formula	space group	system	theory	remark	result
unsupported 5-cation-layer (111) slab cleaved from ferroelectric o-ZrO₂ (Pca21)	-	polar axis ∥ c, double-sided H₂O adsorption at 5 per 46 Å² per face	r²SCAN+rVV10	not checked against measurements	polar displacement in the middle of the film as a fraction of the bulk value, along the bulk displacement direction 70 %; modulus of the in-plane polar displacement u_IP (cations relative to anions, slab centre) 0.205 Å; cation off-centering with respect to the anion sublattice in the middle of the film, toward the positive face 0.062 Å
Ni segregant at the N-terminated Cu(111)/WC-type TaN(0001) coincidence interface	-	solute at an Cu site, 2.9 Å from the interface plane, 0.66 nm² of interface per solute atom, matching 4:3 surface unit cells, rotated 30°, TaN at -0.6% and -0.6% strain	r2SCAN meta-GGA	not checked against measurements; an idealized interface, with no sites tried inside the TaN	dopant or impurity segregation energy, bulk Cu substitutional site as zero (negative if trapped) 0.03 eV
amorphous SiO₂ surface bearing 4.1 OH groups per nm²	-	reaction O-[C3H9Si]* + Hf(OtBu)4 → O-Hf(OtBu)3* + [C3H9Si]OtBu (Hf(OtBu)4 = tetrakis(tert-butoxo)hafnium) at a full inhibitor layer of (dimethylamino)trimethylsilane (bound by SiMe3(NMe2) + H* → SiC3H9* + C2H7N; 2.8 per nm²), cell footprint 1.45 nm², gas pressure set to 10 Pa	transition-state theory on optB88-vdW//r²SCAN+rVV10	not checked against measurements; one patch of a glass that a learned potential made; the slab has a lower form; with estimated vibrations	log10 of the rate constant from the adsorbed state in s⁻¹ at 250 °C -18.8
SiCl3OH adsorbed on Si-terminated tetragonal WSi2(112)	-	-	detailed balance with unit sticking on optB88-vdW//rev-vdW-DF2	the same calculation in rev-vdW-DF2 missed its lab check on binding energies	log10 k_des(200 °C) in s⁻¹ 10.8; log10 k_des(300 °C) in s⁻¹ 11.8; log10 k_des(400 °C) in s⁻¹ 12.4
H abstraction from NH₃* to give NH₂* and H* on Mo(110) bearing 1.1 PhEt per nm²	-	1.75 nm² cell, PhEt: ethylbenzene	harmonic transition-state theory on rev-vdW-DF2	this method missed its lab check on clean surfaces' barriers	log₁₀ of the forward rate constant k_f (s⁻¹) at 200 °C 5.8; log₁₀ of the forward rate constant k_f (s⁻¹) at 300 °C 6.9; log₁₀ of the forward rate constant k_f (s⁻¹) at 400 °C 7.7; log10(k_rev/s⁻¹) at 300 °C, per site at unit coverages -0.9
clean (2 × 1) Si(001) surface	-	band of the Si-H stretch of SiH bonded to three Si (one mode per cell) at the reacting site after the step BH3(g) → BH2* + H* (at neighbouring atoms of two dimers in one row (bare Si and bare Ge)), 2.4 nm² supercell	r²SCAN+rVV10	not checked against measurements; this method's intensities are noisy on Si and Ge, and weak ones by twofold or more; the product may have lower forms	infrared intensity I_⊥ (per cell, field perpendicular to the surface plane) 10 km/mol
oxygen interstitial (O_i) in amorphous In-Zn oxide with In:Zn = 1:3	-	at a site where it rests at charge 0 as a peroxide ion, with O bonded to Zn at 1.98 Å, In at 2.13 Å, and O bonded to Zn at 1.95 Å, Zn at 2.16 Å, Zn at 2.19 Å	HSE06 (relaxed in HSE06)	a learned potential made the glass; not checked against measurements, and a related check on crystals missed; one site in one model	trap depth E_c − E_t (-1/0) 0.65 eV; trap depth E_c − E_t (-2/-1) 0.91 eV; trap level E_t − E_v (-2/0) 1.33 eV; trap level E_t − E_v (-1/0) 1.46 eV; trap level E_t − E_v (-2/-1) 1.20 eV
PTa	No. 109	freestanding NW (wire axis ∥ [100], D = 0.49 nm), 4 atoms per unit cell, composition Ta₂P₂, T = 300 K, transport along the wire axis	PBEsol on rescaled r²SCAN geometries	not checked against measurements	ballistic Landauer conductance at μ − E_F = -0.2 eV 2.12 G₀; ballistic Landauer conductance at μ − E_F = -0.1 eV 2.18 G₀; ballistic Landauer conductance at μ − E_F = +0.1 eV 0.969 G₀; ballistic Landauer conductance at μ − E_F = +0.2 eV 1.01 G₀
Si–Si scission by HF₂⁻(aq) at SiH₂-Si in a Si(100) cluster model (edge site, H-terminated Si10 cage)	-	associative pathway, 3 additional explicit waters, etchant concentration 1 mol/L	PBE0-D3(BJ)/SMD//B3LYP-D4	this method missed its lab check; rough, as its top isn't a saddle; B3LYP-D4 and ωB97M-V disagree, so the saddle may be misplaced	free energy of activation ΔG_act (25 °C, max. rise from reactants or any prior minimum) 104.0 kJ/mol; log10(k_Eyring/s⁻¹) per bond at 25 °C with 1 mol/L etchant -5.4
CH₃CH(CH₂)NC(CH₂)N/NiSi(111) with mixed Ni/Si termination	-	-	optB88-vdW//rev-vdW-DF2	the same calculation in rev-vdW-DF2 missed its lab check	ΔE_f (vs. CH₄(g), NH₃(g), H₂(g)) 3.44 eV
h-BN	P63/mmc	Se on N's site	r²SCAN+rVV10 with HSE06 band edges	such peaks were too low in GaN; this method missed its lab check on levels	emission peak energy for radiative hole capture in charge state 0 3.16 eV
self-supporting (110)-cut sheet of tetragonal anatase (I41/amd) TiO₂ made up of 6 layers of cations	-	bare surfaces	one-shot HSE06 on r²SCAN+rVV10 orbitals and geometries	this method missed its lab check; the k-mesh can miss a band edge	average bulk-referenced IP of the two surfaces 7.87 eV